DFT results

Crystal, Space group, Method, Result
MoBrCl3, P-1, r2SCAN+U+rVV10, mean Bader charge (Mo) 1.89 e; mean Bader charge (Br) -0.40 e; mean Bader charge (Cl) -0.50 e
triclinic C18H15ClN2O2S, #2, r2SCAN+rVV10, mean Bader charge (C) 0.10 e; mean Bader charge (H) 0.08 e; mean Bader charge (O) -1.39 e; mean Bader charge (N) -1.29 e; mean Bader charge (S) 2.63 e; mean Bader charge (Cl) -0.25 e
RbCdAuS2, Pcca, r2SCAN+rVV10, mean Bader charge (Rb) 0.83 e; mean Bader charge (Cd) 0.91 e; mean Bader charge (Au) -0.03 e; mean Bader charge (S) -0.86 e
tetragonal NiPd14V, #123, DFT (r2SCAN), mean Bader charge (V) 1.32 e; mean Bader charge (Ni) 0.39 e; mean Bader charge (Pd) -0.12 e
Cs3ZrF7, Cm, DFT (r2SCAN), mean Bader charge (Cs) 0.93 e; mean Bader charge (Zr) 2.87 e; mean Bader charge (F) -0.81 e
Tl2SrCuCl5, Cmc21, r2SCAN+rVV10, mean Bader charge (Tl) 0.75 e; mean Bader charge (Sr) 1.61 e; mean Bader charge (Cu) 0.62 e; mean Bader charge (Cl) -0.74 e
triclinic C9H6AuClN3PS3, #2, r2SCAN+rVV10, mean Bader charge (Au) 0.13 e; mean Bader charge (C) 0.02 e; mean Bader charge (P) 2.14 e; mean Bader charge (N) -1.25 e; mean Bader charge (H) 0.13 e; mean Bader charge (S) 0.35 e
CaAl, Pmmn, DFT (r2SCAN), mean Bader charge (Ca) 1.24 e; mean Bader charge (Al) -1.24 e
hexagonal Ni20P13Zr6, #174, DFT (r2SCAN), mean Bader charge (Zr) 1.73 e; mean Bader charge (Ni) -0.02 e; mean Bader charge (P) -0.78 e
TaW4Mo3, Pmmm, DFT (r2SCAN), mean Bader charge (Ta) 0.74 e; mean Bader charge (W) -0.23 e; mean Bader charge (Mo) 0.06 e
hexagonal Al3Ge2MnTi3, #189, DFT (r2SCAN), mean Bader charge (Ti) 1.24 e; mean Bader charge (Mn) -3.27 e; mean Bader charge (Al) 1.41 e; mean Bader charge (Ge) -2.35 e
monoclinic Ga2InSr2, #12, DFT (r2SCAN), mean Bader charge (Sr) 1.31 e; mean Bader charge (In) -0.58 e; mean Bader charge (Ga) -1.02 e
monoclinic Cu5Ni2Zn5, #12, DFT (r2SCAN), mean Bader charge (Ni) -0.18 e; mean Bader charge (Cu) -0.12 e; mean Bader charge (Zn) 0.19 e
γ′-AlCo3, -, DFT (r2SCAN), mean Bader charge (Co) -0.62 e; mean Bader charge (Al) 1.86 e
tetragonal Au2Ba5Sn, #140, DFT (r2SCAN), mean Bader charge (Ba) 1.04 e; mean Bader charge (Au) -1.46 e; mean Bader charge (Sn) -2.20 e
Ba7PtAg4, Cm, DFT (r2SCAN), mean Bader charge (Ba) 1.07 e; mean Bader charge (Pt) -1.77 e; mean Bader charge (Ag) -1.43 e
C8H6Br2O, P212121, r2SCAN+rVV10, mean Bader charge (C) 0.10 e; mean Bader charge (H) 0.11 e; mean Bader charge (O) -1.20 e; mean Bader charge (Br) -0.10 e
Sc5CuIn3, P63/mcm, DFT (r2SCAN), mean Bader charge (Sc) 1.44 e; mean Bader charge (Cu) -1.38 e; mean Bader charge (In) -1.95 e
monoclinic Cs3NpSc2Te6, #12, r2SCAN+rVV10, mean Bader charge (Cs) 0.75 e; mean Bader charge (Sc) 1.72 e; mean Bader charge (Np) 1.68 e; mean Bader charge (Te) -1.23 e
monoclinic AgEuO8W2, #12, DFT (r2SCAN), mean Bader charge (Ag) 0.76 e; mean Bader charge (Eu) 2.22 e; mean Bader charge (W) 3.07 e; mean Bader charge (O) -1.14 e
tetragonal GaMgZn2, #123, DFT (r2SCAN), mean Bader charge (Mg) 1.59 e; mean Bader charge (Zn) -0.45 e; mean Bader charge (Ga) -0.69 e
orthorhombic AlLa2Ru2, #64, DFT (r2SCAN), mean Bader charge (La) 1.17 e; mean Bader charge (Ru) -1.79 e; mean Bader charge (Al) 1.24 e
CaEu2TaO6, P21/c, DFT (r2SCAN), mean Bader charge (Ca) 1.56 e; mean Bader charge (Eu) 1.87 e; mean Bader charge (Ta) 2.99 e; mean Bader charge (O) -1.38 e
cubic Pd7Sc, #225, DFT (r2SCAN), mean Bader charge (Sc) 1.67 e; mean Bader charge (Pd) -0.24 e